First-principles data

compound; case; method; remark; result
gaseous AsO2(OH); name: hydroxodioxoarsenic; G0W0@ωB97X-D3(BJ)//ωB97X-D3(BJ); not checked against measurements; "EB of occupied level 8 (numbered from the HOMO, degenerate levels grouped) 20.8 eV; EB of occupied level 9 (numbered from the HOMO, degenerate levels grouped) 30.1 eV; EB of occupied level 10 (numbered from the HOMO, degenerate levels grouped) 31.1 eV; EB of occupied level 11 (numbered from the HOMO, degenerate levels grouped) 33.7 eV"
gaseous GeHMeCl2; name: dichloro(methyl)germane; G0W0@ωB97X-D3(BJ)//ωB97X-D3(BJ); not checked against measurements; "EB of occupied level 8 (numbered from the HOMO, degenerate levels grouped) 23.4 eV; EB of occupied level 9 (numbered from the HOMO, degenerate levels grouped) 24.7 eV; EB of occupied level 10 (numbered from the HOMO, degenerate levels grouped) 25.4 eV"
gaseous ZnO; name: zinc monoxide; G0W0@ωB97X-D3(BJ)//ωB97X-D3(BJ); "not checked against measurements; spin-contaminated"; "EB of occupied level 8 (numbered from the HOMO, degenerate levels grouped) 27.2 eV; EB of occupied level 9 (numbered from the HOMO, degenerate levels grouped) 28.8 eV"
gaseous Mg(NH2)(OtBu); name: amido(tert-butoxo)magnesium; G0W0@ωB97X-D3(BJ)//ωB97X-D3(BJ); not checked against measurements; "EB of occupied level 8 (numbered from the HOMO, degenerate levels grouped) 15.1 eV; EB of occupied level 9 (numbered from the HOMO, degenerate levels grouped) 15.4 eV; EB of occupied level 10 (numbered from the HOMO, degenerate levels grouped) 15.5 eV; EB of occupied level 11 (numbered from the HOMO, degenerate levels grouped) 18.0 eV; EB of occupied level 12 (numbered from the HOMO, degenerate levels grouped) 22.1 eV; EB of occupied level 13 (numbered from the HOMO, degenerate levels grouped) 24.3 eV"